Calculated properties

| Crystal | Symmetry | Theory | Remark | Result |
|---|---|---|---|---|
| Nb5S4 | #87 | r2SCAN meta-GGA | - | ΔE_f -1.02 eV atom⁻¹ |
| SrZrP2 | R-3m | r2SCAN meta-GGA | without scattering by electrons; metallic, and in good metals electrons carry most of the heat; the lattice part leaves out scattering by electrons, so may be too high | κ_ph,a (600 K, r2SCAN BTE) 4.38 W/(m·K); κ_ph(600 K) parallel to b from the Peierls–Boltzmann equation at the r²SCAN level 4.38 W/(m·K); phonon thermal conductivity along the c axis at 600 K from r2SCAN Boltzmann transport calculations 4.30 W/(m·K); average lattice thermal conductivity κ_L at 600 K without isotope scattering (Boltzmann transport equation, r2SCAN) 4.40 W/(m·K); phonon thermal conductivity κ_ph in the direction where it is highest, from the Boltzmann equation with r2SCAN at 600 K 4.38 W/(m·K) |
| ordered In1.5Al0.5Cl3 | #36 | HSE06 hybrid DFT | - | computed direct gap E_g^dir 3.17 eV; computed E_g^SOC 3.15 eV |
| CuZnScTe3 | C2/m | r2SCAN meta-GGA | - | volume 26.7 Å^3/atom |